First-principles data

Compound & Case & Functional & Remark & Ti 2p3/2 core-level binding energy (CLBE, Fermi-level reference, aligned to one measured peak) [eV] \\
\hline
pristine TiN(100) & surface Ti atom (bonded to 5 N, and to N of the adsorbate; 0.1 Å below the adsorbate-free surface's top heavy atom) beside reacted N2O (split into N2 (on Ti) and O (on Ti)), surface coverage 0.86 nm⁻² & r2SCAN ΔSCF on r2SCAN+rVV10 geometries & its lab check passed, but had no case like this; its calibration, in a metal, may not carry over; other products may be lower & 454.73 \\
clean C54-TiSi2(001) slab & surface Ti atom (bonded to 8 Si, and to Cl and Mo of the adsorbate; 0.1 Å above the adsorbate-free surface's top heavy atom) beside reacted MoO2Cl2 (split into ClMoO2 (on Si and Ti) and Cl (on Ti)), surface coverage 0.64 nm⁻² & PBEsol ΔSCF on r2SCAN+rVV10 geometries & its lab check passed, but had no case like this; the thin slab distorts; the surface is metastable, as it has a lower form; its calibration, in a metal, may not carry over; other products may be lower & 453.94 \\